Computed values

Compound, Space group, Functional, Result
In₃ZnPt₄Sr₂, "P4̄m2, no. 115", r²SCAN, volume 22.6 Å³/atom
CuBaCsF₆, "C2/m, no. 12", r²SCAN, F 2p PDOS per atom integrated over occupied states 5.7; F 2p-band center vs. VBM (occupied states) -1.90 eV
Rh₄Ni₂Hf₂B, "I4/mmm, no. 139", r²SCAN, bulk resistivity times mean free path along the axis where the product is largest 23.5 ×10⁻¹⁶ Ω m²; current spin polarization -8 %
HgTiAs₂O₈, "C2/m, no. 12", r²SCAN, absolute value of the nuclear quadrupole coupling constant of arsenic 14.8 MHz; highest ν_NQR(As) 7.84 MHz